Simulation summary

interstitial In atom in normal-density a-SiO2 generated by bond switching, charge state q = +3, lowest-energy site per supercell, averaged over supercells | DFT-r2SCAN (remark: this method missed its lab check; the glass is a bond-switching model) | shortest In–X distance (X = any atom): 2.13 Å